DFT results

With DFT (r2SCAN), we obtain for intermetallic BaPb3Bi (R3m, rhombohedral) an E_form of -0.36 eV atom⁻¹. Calculations on Y3IrO (yttrium iridium oxide) (Cmcm, orthorhombic) with DFT (r2SCAN) yield an E_form of -1.68 eV atom⁻¹. Calculations on Hf3Al4C6 (R-3m) with DFT-PBEsol yield an E_form of -0.50 eV atom⁻¹. Calculations on MgTaO4 (P-1) with r2SCAN+rVV10 yield an E_form of -2.78 eV atom⁻¹. Calculations on RuRh7Mn6La2O24 (R-3, rhombohedral) with hybrid DFT (HSE06) yield an E_form of -1.66 eV atom⁻¹. Calculations on K6MgO4 (potassium magnesium oxide) (P6_3mc, hexagonal) with hybrid DFT (HSE06) yield an E_form of -1.32 eV atom⁻¹. Calculations on CaGe2Cl6 (P2_1/c, monoclinic) with r2SCAN+rVV10 yield an E_form of -1.54 eV atom⁻¹. Calculations on intermetallic Mn3Fe9Rh (P1, triclinic) with DFT (r2SCAN) yield an E_form of 0.05 eV atom⁻¹. Calculations on KNa2Sb (Fm-3m) with DFT (r2SCAN) yield an E_form of -0.59 eV atom⁻¹. With DFT (r2SCAN), we obtain for intermetallic CeNi3In6 (Pmmn, orthorhombic) an E_form of -0.35 eV atom⁻¹. With DFT (r2SCAN), we obtain for Cu3FeS4 (I-42m) an E_form of -0.41 eV atom⁻¹. With optB86b-vdW, we obtain for CaBi4Te7 (calcium bismuth telluride) (P-3m1, trigonal) an E_form of -0.46 eV atom⁻¹. With r2SCAN+rVV10, we obtain for Ba2Zn2B6O13 (P-1) an E_form of -2.67 eV atom⁻¹. Calculations on Rh3Te4 (rhodium telluride) (C2/m, monoclinic) with r2SCAN+rVV10 yield an E_form of -0.43 eV atom⁻¹. Calculations on AgTaO3 (R-3c) with DFT (r2SCAN) yield an E_form of -2.23 eV atom⁻¹. Calculations on In2WO6 (indium tungsten oxide) (P321, trigonal) with DFT (r2SCAN) yield an E_form of -2.05 eV atom⁻¹. Calculations on Sr2Pd6As (strontium palladium arsenide) (Immm, orthorhombic) (non-spin-polarized) with DFT (r2SCAN) yield an E_form of -0.66 eV atom⁻¹. Calculations on intermetallic LiSc3Pt4 (Im-3m, cubic) with r2SCAN+rVV10 yield an E_form of -1.11 eV atom⁻¹. With DFT (r2SCAN), we obtain for CuCd2AlTe4 (copper cadmium aluminum telluride) (I-42m, tetragonal) an E_form of -0.48 eV atom⁻¹. With r2SCAN+rVV10, we obtain for Cu2HfSe3 (copper hafnium selenide) (C2/m, monoclinic) an E_form of -0.85 eV atom⁻¹. Calculations on Dy2Rh6B (dysprosium rhodium boride) (Fm-3m, cubic) with DFT (r2SCAN) yield an E_form of -0.80 eV atom⁻¹. Calculations on Ga2NaPSe2 (I-4m2, tetragonal) with r2SCAN+rVV10 yield an E_form of -0.79 eV atom⁻¹. Calculations on Mg2SiO4 (Fd-3m) with DFT (r2SCAN) yield an E_form of -3.04 eV atom⁻¹. In the lab, Mg2SiO4 (Fd-3m) shows a formation enthalpy of -2133.2 kJ/mol (γ (spinel), 298 K, assessed from calorimetry and phase equilibria). With hybrid DFT (HSE06), we obtain for Cu2AgSbS4 (I-42m, tetragonal) an E_form of -0.28 eV atom⁻¹. With DFT (r2SCAN), we obtain for Ac2Pt4Ge (actinium platinum germanide) (P2_1/m, monoclinic) an E_form of -1.09 eV atom⁻¹. Calculations on CaYPt4Si4 (calcium yttrium platinum silicide) (P4mm, tetragonal) with DFT (r2SCAN) yield an E_form of -1.09 eV atom⁻¹. Calculations on In2Se5 (indium selenide) (C2/m, monoclinic) with r2SCAN+rVV10 yield an E_form of -0.43 eV atom⁻¹. With DFT (r2SCAN), we obtain for HfTiPd6 (P63/mmc) an E_form of -0.76 eV atom⁻¹. Calculations on HfTeSe4 (P2/m, monoclinic) with vdW-DF-cx yield an E_form of -0.65 eV atom⁻¹. With hybrid DFT (HSE06), we obtain for rock-salt BaO an E_form of -2.56 eV atom⁻¹. As measured, it has a formation enthalpy of -2.868 eV/atom. With DFT (r2SCAN), we obtain for HfTi3N4 (R-3m) an E_form of -1.90 eV atom⁻¹. With DFT (r2SCAN), we obtain for La3Ru8B6 (lanthanum ruthenium boride) (Fmmm, orthorhombic) an E_form of -0.48 eV atom⁻¹.